First-principles data

When magnesium- and tin-codoped wurtzite GaN, with 12.5% and 12.5% of cation sites occupied, respectively (unstressed, disorder represented by a single Ga36Mg6Sn6N48 quasirandom cell) is calculated with r2SCAN+rVV10, the effective coordination number (ECN) of Ga is 3.9, the mean bond length at Ga sites is 1.951 Å, the effective coordination number (ECN) of Sn is 4.0, the mean bond length at Sn sites is 2.052 Å, the effective coordination number (ECN) of Mg is 4.0 and the mean bond length at Mg sites is 2.052 Å. When the rock-salt phase of GaN containing 18.8 at.% Mg (cation basis) with a compensating N-site vacancy fraction of 6.25% (unstressed, disorder represented by a single Ga39Mg9N45 quasirandom cell) is calculated with r2SCAN+rVV10, the effective coordination number (ECN) of Ga is 5.1, the mean bond length at Ga sites is 2.065 Å, the effective coordination number (ECN) of Mg is 5.9, the mean bond length at Mg sites is 2.203 Å, the effective coordination number (ECN) of N is 5.4 and the mean bond length at N sites is 2.084 Å.